orthorhombic ordered BaMg0.25Zn0.75Ge (Imm2, #44) by r2SCAN+D3(BJ)-ATM (remark: doubtful: it includes the strain energy of another functional's geometry) -> energy of mixing from BaZnGe and BaMgGe in the P63/mmc structure 12.99 meV/atom